Computed values

(0001) face of ruthenium with atomic oxygen adsorbed in one of every four hcp hollows (2×2 periodicity), reaction Ru(EtCp)2 → C14H17Ru* + H* (by C-H scission, on the surface's metal atoms; Ru(EtCp)2 = bis(ethylcyclopentadienyl)ruthenium) at a full inhibitor layer of (dimethylamino)trimethylsilane (bound by SiMe3(NMe2) → SiC3H9* + C2H6N*; 1.1 per nm²), less one molecule per cell,, 1.76 nm² periodic slab, gas held at 10 Pa / transition-state theory on r2SCAN+rVV10 (remark: not checked against measurements; assumes that the H is carried off; with estimated vibrations) / base-10 logarithm of the per-site net rate in s⁻¹ at 150 °C, assuming no competing reactions 4.2 / base-10 logarithm of the per-site net rate in s⁻¹ at 250 °C, assuming no competing reactions 4.1 / base-10 logarithm of the per-site net rate in s⁻¹ at 350 °C, assuming no competing reactions 4.1
native cobalt oxide, modelled as wurtzite CoO(0001) with 5.7 bridging OH/nm², reaction [C4H9O3P]* + MoCl5 → Cl* + [C4H9O3P]MoCl4* at a full inhibitor layer of butylphosphonic acid (bound by BuPO3H2 → PC4H10O3* + H*; 2.8 per nm²), less one molecule per cell,, 1.40 nm² periodic slab, gas held at 10 Pa / transition-state theory on rev-vdW-DF2//r2SCAN+rVV10 (remark: not checked against measurements; a lower path may exist; an electron may have moved between the precursor and the surface; from a constrained structure, not a true saddle; in the adsorbed product the ligand only bridges to the surface; its electronic state is in doubt; the product can fall back, so it assumes a further step that takes 1 s; the reference layer relaxed to a lower form; the top may be a constrained point on the way into the layer; this method nearly closes the oxide's gap; with estimated vibrations) / base-10 logarithm of the per-site net rate in s⁻¹ at 250 °C, assuming no competing reactions 0.9 / base-10 logarithm of the per-site net rate in s⁻¹ at 400 °C, assuming no competing reactions -1.0 / base-10 logarithm of the per-site net rate in s⁻¹ at 550 °C, assuming no competing reactions -3.2
amorphous HfO2 surface bearing 6.7 OH groups per nm², reaction O-[C3H9Si]* + ZrCl4 → O-ZrCl3* + [C3H9Si]Cl at a full inhibitor layer of (dimethylamino)trimethylsilane (bound by SiMe3(NMe2) + H* → SiC3H9* + C2H7N; 2.5 per nm²), 1.19 nm² periodic slab, gas held at 10 Pa / transition-state theory on optB88-vdW//r2SCAN+rVV10 (remark: not checked against measurements; one patch of a glass that a learned potential made; with estimated vibrations) / base-10 logarithm of the per-site net rate in s⁻¹ at 150 °C, assuming no competing reactions -2.0 / base-10 logarithm of the per-site net rate in s⁻¹ at 250 °C, assuming no competing reactions -1.9 / base-10 logarithm of the per-site net rate in s⁻¹ at 350 °C, assuming no competing reactions -1.8
bare TiN(100), reaction [C3H5O]* + Ru(tmm)(CO)3 → [C3H5O]Ru(tmm)(CO)2* + CO (Ru(tmm)(CO)3 = tricarbonyl(trimethylenemethane)ruthenium) at a full inhibitor layer of acetone (bound by acetone → C3H5O* + ½ H2; 3.4 per nm²), less one molecule per cell,, 1.78 nm² cell, gas at 10 Pa / transition-state theory on optB88-vdW//r2SCAN+rVV10 (remark: not checked against measurements; with estimated vibrations) / base-10 logarithm of the per-site net rate in s⁻¹ at 150 °C, assuming no competing reactions -7.6 / base-10 logarithm of the per-site net rate in s⁻¹ at 250 °C, assuming no competing reactions -6.6 / base-10 logarithm of the per-site net rate in s⁻¹ at 350 °C, assuming no competing reactions -6.0
bare β-Mo2N(001), reaction Hf(NMe2)4 → Hf(NMe2)3* + NMe2* (Hf(NMe2)4 = tetrakis(dimethylamido)hafnium), 1.44 nm² periodic slab, gas held at 10 Pa / transition-state theory on r2SCAN+rVV10 (remark: this method missed its lab check on sticking probabilities; its electronic state is in doubt; r2SCAN+rVV10's magnetism here may be an artefact; the product can fall back, so it assumes a further step that takes 1 s; the saddle may be that of another motion; the slab has a lower form; with estimated vibrations) / base-10 logarithm of the per-site net rate in s⁻¹ at 150 °C, assuming no competing reactions -4.6 / base-10 logarithm of the per-site net rate in s⁻¹ at 250 °C, assuming no competing reactions -3.8 / base-10 logarithm of the per-site net rate in s⁻¹ at 350 °C, assuming no competing reactions -3.2 / base-10 logarithm of the per-site net rate in s⁻¹ at 450 °C, assuming no competing reactions -2.8
Cu (111), bare, reaction [C4H9S]* + Ru(tmm)(CO)3 → [C4H9S]Ru(tmm)(CO)2* + CO (Ru(tmm)(CO)3 = tricarbonyl(trimethylenemethane)ruthenium) at a full inhibitor layer of butanethiol (bound by BuSH → C4H9S* + ½ H2; 6.1 per nm²), 1.48 nm² periodic slab, gas held at 10 Pa / transition-state theory on optB88-vdW//r2SCAN+rVV10 (remark: not checked against measurements; from a constrained structure, not a true saddle; the final products' energy is unknown; with estimated vibrations) / base-10 logarithm of the per-site net rate in s⁻¹ at 150 °C, assuming no competing reactions -86.4 / base-10 logarithm of the per-site net rate in s⁻¹ at 250 °C, assuming no competing reactions -70.1 / base-10 logarithm of the per-site net rate in s⁻¹ at 350 °C, assuming no competing reactions -59.0
bare amorphous Al2O3, reaction [C6H5N]H* + Ru(EtCp)2 → [C6H5N]Ru(EtCp)* + EtCpH (Ru(EtCp)2 = bis(ethylcyclopentadienyl)ruthenium) at a full inhibitor layer of aniline (bound by aniline → C6H6N* + H*; 2.7 per nm²), 1.11 nm² cell, gas at 10 Pa / transition-state theory on r2SCAN+rVV10 (remark: not checked against measurements; an unconfirmed saddle; one patch of a glass that a learned potential made; the separated products may be too high; with estimated vibrations) / base-10 logarithm of the per-site net rate in s⁻¹ at 150 °C, assuming no competing reactions -32.5 / base-10 logarithm of the per-site net rate in s⁻¹ at 250 °C, assuming no competing reactions -26.1 / base-10 logarithm of the per-site net rate in s⁻¹ at 350 °C, assuming no competing reactions -22.0
W (110), bare, reaction Zr(NMe2)4 → C8H23N4Zr* + H* (by C-H scission; Zr(NMe2)4 = tetrakis(dimethylamido)zirconium) at a full inhibitor layer of aniline (bound by aniline → C6H6N* + ½ H2; 2.7 per nm²), less one molecule per cell,, 1.48 nm² periodic slab, gas held at 10 Pa / transition-state theory on optB88-vdW//r2SCAN+rVV10 (remark: not checked against measurements; assumes that the H is carried off; its electronic state is in doubt; with estimated vibrations) / base-10 logarithm of the per-site net rate in s⁻¹ at 150 °C, assuming no competing reactions -0.8 / base-10 logarithm of the per-site net rate in s⁻¹ at 250 °C, assuming no competing reactions -2.1 / base-10 logarithm of the per-site net rate in s⁻¹ at 350 °C, assuming no competing reactions -2.8
a-SiO2 (F coverage: 4.1 nm⁻²), reaction F* + Hf(MeCp)2Me(OMe) → Me* + Hf(MeCp)2F(OMe) (Hf(MeCp)2Me(OMe) = methoxo(methyl)bis(methylcyclopentadienyl)hafnium), 1.45 nm² periodic slab, gas held at 10 Pa / transition-state theory on HSE06-D3(BJ)//r2SCAN+rVV10 (remark: r2SCAN+rVV10 missed its lab check on sticking probabilities; a lower path may exist; one patch of a glass that a learned potential made; the adsorbed molecule has a nearly broken bond; the slab has a lower form; with estimated vibrations) / base-10 logarithm of the per-site net rate in s⁻¹ at 150 °C, assuming no competing reactions -9.9 / base-10 logarithm of the per-site net rate in s⁻¹ at 250 °C, assuming no competing reactions -8.9 / base-10 logarithm of the per-site net rate in s⁻¹ at 350 °C, assuming no competing reactions -8.1 / base-10 logarithm of the per-site net rate in s⁻¹ at 450 °C, assuming no competing reactions -7.6
dimerized Si(100)-(2×1) slab bearing one NH2 per dimer along one side of the row and one H per dimer along the other, reaction Si-H* + Ru(tmm)(CO)3 → Si-Ru(CO)3(tmm·H)* (Ru(tmm)(CO)3 = tricarbonyl(trimethylenemethane)ruthenium) at a full inhibitor layer of butanethiol (bound by BuSH + NH2* → C4H9S* + NH3; 3.4 per nm²), 1.18 nm² periodic slab, gas held at 10 Pa / transition-state theory on r2SCAN+rVV10 (remark: not checked against measurements; an unconfirmed saddle; the product can fall back, so it assumes a further step that takes 1 s; with estimated vibrations) / base-10 logarithm of the per-site net rate in s⁻¹ at 150 °C, assuming no competing reactions -18.5 / base-10 logarithm of the per-site net rate in s⁻¹ at 250 °C, assuming no competing reactions -17.6 / base-10 logarithm of the per-site net rate in s⁻¹ at 350 °C, assuming no competing reactions -17.1
hydroxylated rutile SnO2(110), with 4.7 terminal OH and 4.7 bridging OH per nm², reaction O-[C3H9Si]* + Hf(NMe2)4 → O-Hf(NMe2)3* + [C3H9Si]NMe2 (Hf(NMe2)4 = tetrakis(dimethylamido)hafnium) at a full inhibitor layer of (dimethylamino)trimethylsilane (bound by SiMe3(NMe2) + H* → SiC3H9* + C2H7N; 2.3 per nm²), 1.29 nm² periodic slab, gas held at 10 Pa / transition-state theory on optB88-vdW//r2SCAN+rVV10 (remark: not checked against measurements; a higher saddle may lie on the way; an electron may have moved between the precursor and the surface; an unconfirmed saddle; may be too low, as electrons probably enter the slab's coarsely sampled conduction band; other bonds change too; sensitive to the slab's thickness; the true top may be higher; with estimated vibrations) / base-10 logarithm of the per-site net rate in s⁻¹ at 150 °C, assuming no competing reactions -16.0 / base-10 logarithm of the per-site net rate in s⁻¹ at 250 °C, assuming no competing reactions -14.0 / base-10 logarithm of the per-site net rate in s⁻¹ at 350 °C, assuming no competing reactions -12.6
amorphous Ta2O5 with 4.7 OH per nm², carrying the product of O-H* + Ru(acac)2(CO)2 → O-Ru(acac)(CO)2* + Hacac, reaction Ru(acac)(CO)2* + H2 → RuH(CO)2* + Hacac, 1.27 nm² periodic slab, gas held at 10 Pa / transition-state theory on rev-vdW-DF2//r2SCAN+rVV10 (remark: not checked against measurements; a lower path may exist; one patch of a glass that a learned potential made; the precursor's own reaction is doubtful; the reference surface relaxed to a lower form; the slab has a lower form) / base-10 logarithm of the per-site net rate in s⁻¹ at 150 °C, assuming no competing reactions -16.7 / base-10 logarithm of the per-site net rate in s⁻¹ at 250 °C, assuming no competing reactions -12.9 / base-10 logarithm of the per-site net rate in s⁻¹ at 350 °C, assuming no competing reactions -10.3 / base-10 logarithm of the per-site net rate in s⁻¹ at 450 °C, assuming no competing reactions -8.4